compound	space group	case	method	remark	result
Cd at the symmetric [1-100] tilt grain boundary with (11-21) boundary plane in hcp Ti	-	Γ = 1/0.74 atoms/nm²	r2SCAN	only its sign was checked against measurements; the host has moments that may be an artifact	ΔW_sep per solute atom (Rice-Wang), solute at the most stable site of either fracture surface, negative for embrittlement -1.14 eV; W_sep(segregated) − W_sep(clean), solute at the lowest-energy site on either fracture surface -0.25 J/m²
cubic aluminum phosphide	-	W_i center, dopant-favourable growth limit, μ_W − μ_W(elemental) = 0 eV	r2SCAN with HSE06 band edges	a lower state may be missing; the defect may not keep this charge in a larger cell; an unsure finite-size correction; not checked against measurements	ΔEf(q = +4) with the Fermi energy at the VBM 2.70 eV
asymmetric 45.0° grain boundary (4 -4 1)/(-1 -14 10) (Σ99) in CsCl-type RuAl	-	-	r2SCAN	not checked against measurements	grain boundary energy (γgb) 1.79 J/m²
Si substituting for Al at the Σ5 (310)[001] symmetric tilt grain boundary in L12 Al3Sc	-	most stable site, one solute atom per 1.06 nm²	r2SCAN	-	smallest Si-Al spacing around the Si solute 2.49 Å; smallest Si-Sc spacing around the Si solute 2.81 Å; silicon solute atomic volume from Voronoi analysis 16.2 Å^3
S at the Σ9 symmetric tilt boundary with GB plane (221) and tilt axis [1-10] in bcc Mo	-	on the most open Mo site of the GB, 1 solute/0.89 nm²	r2SCAN	this method missed its lab check; the solute relaxes over 1 Å off that site	segregation energy relative to a substitutional site in bulk Mo (negative = favorable segregation) -1.44 eV
the gas-phase reaction SiCl3(OMe) → SiCl2(OMe) + Cl	-	-	a collision-limit estimate on ωB97M(2)//PBE0-D3(BJ)	not checked against measurements	log10 of an upper bound on the high-pressure rate constant in s⁻¹ at 200 °C -34.5; log10 of an upper bound on the high-pressure rate constant in s⁻¹ at 300 °C -25.4; log10 of an upper bound on the high-pressure rate constant in s⁻¹ at 400 °C -19.0
bixbyite indium oxide	-	Co_In center, minimum-energy configuration at every charge state	r2SCAN	the supercell may bias an open shell's anisotropy; not checked against measurements	lowest principal value of the force dipole tensor at defect charge q = 0 (positive when it dilates the crystal) -8.7 eV; P2 (q = 0), elastic dipole tensor eigenvalue with P1 ≤ P2 ≤ P3 (positive for expansion) -8.1 eV; largest principal value of the elastic dipole tensor in charge state 0 (positive for lattice expansion) -7.6 eV
amorphous InGaZnO_x (In/Ga/Zn molar ratio 1/2/1)	-	12 non-hydroxyl O atoms (those within 4 Å of the defect) at interstitial H (charge -1; as a hydroxyl; nearest metals Ga at 2.5 Å, Ga at 2.6 Å, Ga at 2.9 Å, Ga at 3.0 Å and Zn at 3.2 Å)	r2SCAN	not checked against measurements; a learned potential made the glass; metals trap two of the electrons, and in HSE06 such forms are almost never as stable as charge +1; without the cell's charged background, about 0.2 eV higher per unit of positive charge	average O 1s XPS binding-energy shift (initial-state approximation, referenced to the same atoms without the defect) -0.03 eV
silicon carbide	P63mc	I3 (T2) fault on the (0001) plane	r2SCAN	not checked against measurements	fault energy per unit area -58.8 mJ/m²; unrelaxed fault energy -56.5 mJ/m²
alpha-gallium nitride	-	V_Ga–Sn_Ga center, net charge -2 e	r2SCAN	-	net atomic charge from Bader analysis for one N atom 1.3 Å from the center of the defect -1.54 e; net atomic charge from Bader analysis for one N atom 2.2 Å from the center of the defect -1.59 e; avg. Bader charge (2 N sites, 2.6 Å from defect center) -1.61 e; net atomic charge from Bader analysis for one Ga atom 2.8 Å from the center of the defect 1.61 e; avg. Bader charge (2 N sites, 3.2 Å from defect center) -1.58 e; net atomic charge from Bader analysis for one N atom 3.5 Å from the center of the defect -1.62 e
substrate-free ZrO2 film 6 cation layers thick, cut parallel to the (110) plane of the tetragonal P42/nmc crystal	-	Miller indices referred to a 3.6 × 3.6 × 5.2 Å cell, 1 HF adsorbed per 26 Å² surface cell on each side	r2SCAN+rVV10	not checked against measurements; it may have no barrier to the lower form; sensitive to the arrangement of H; only metastable; the k-mesh can miss a band edge	electron affinity from the bulk CBM, averaged over both surfaces 3.48 eV
Li-rich antiphase boundary on (1 0 1) with displacement vector 1/2[1 -1 0] in L12 Al3Li	-	-	r2SCAN	-	largest-hole radius (distance to nearest atomic nucleus) 2.00 Å
bare TiN(100)	-	C atom (bonded to 2 H and 2 C; one of 2 alike) of intact adsorbed BuSH, coverage 0.86 per nm²	PBEsol ΔSCF on r2SCAN+rVV10 geometries	not checked against measurements; the hole is probably overscreened in this small cell	core-level C 1s binding-energy shift (relative to C bonded to 2 H and 2 C in gaseous BuSH, 1.52 and 1.53 Å from its heavy neighbours, after adding the adsorbate-free surface's work function) -1.47 eV
α-cristobalite SiO2(101) with 4.9 single silanols per nm²	-	band of the skeletal bend at CH bonded to two C and Hf (mixed with the bend of CH bonded to two C and Hf; skeletal bend at Hf bonded to five C, two N and O; the higher in wavenumber of 2 such; 2 modes per cell) at the reacting site after the step O-H* + HfCp(NMe2)3 → O-Hf(C5H5)(NMe2)2* + HNMe2, 1.6 nm² cell	r2SCAN+rVV10	such values missed their lab check in r2SCAN+rVV10; the product may have lower forms	mean harmonic wavenumber weighted by IR intensity 861 cm⁻¹
V-Zn compound V4Zn5	I4/mmm	-	rev-vdW-DF2	-	ω_max (no LO–TO splitting) 317 cm⁻¹; zero-point energy 0.033 eV/atom; vibrational entropy S_vib(298 K), per mol f.u. 285.1 J/(mol K)
Cr interstitial inside the layer of free-standing monolayer 2H-WSe2	-	-	dielectric-dependent range-separated hybrid r2SCAN	the same atoms are lower as another defect; such values missed their lab check	(0/1−) defect level above the top of the valence band 2.10 eV; (0/1−) defect level below the bottom of the conduction band 0.47 eV; ε(0/-1) vs. vacuum -3.66 eV